Computed values

Ti2CoNiSb2 [P-4m2] | DFT-r2SCAN | enthalpy of formation: -0.60 eV per atom
PdAl2 [Fm-3m] | DFT-r2SCAN | enthalpy of formation: -0.63 eV per atom
K2FeGeSi2O9 [P-1] | r2SCAN+U | enthalpy of formation: -2.33 eV per atom
NaBC [P-6m2] | DFT-r2SCAN | enthalpy of formation: -0.11 eV per atom
Mg2ThTe4 [Pnma] | r2SCAN+rVV10 | enthalpy of formation: -1.16 eV per atom
Ti3NbC4 [I4/mmm] | DFT-r2SCAN | enthalpy of formation: -0.93 eV per atom
Zn11Fe6Ti6O32 [C2/m] | r2SCAN+U | enthalpy of formation: -2.22 eV per atom
Cu12Al [Im-3] | DFT-r2SCAN | enthalpy of formation: 0.04 eV per atom
V2SiO5 [P-1] | r2SCAN+U | enthalpy of formation: -2.74 eV per atom
CdBeSe2 [I-42d] | r2SCAN+rVV10 | enthalpy of formation: -0.81 eV per atom
Na3Zr12C8O8 [R-3m] | DFT-PBEsol | enthalpy of formation: -1.85 eV per atom
MgCdP2S6 [C2] | r2SCAN+rVV10 | enthalpy of formation: -0.73 eV per atom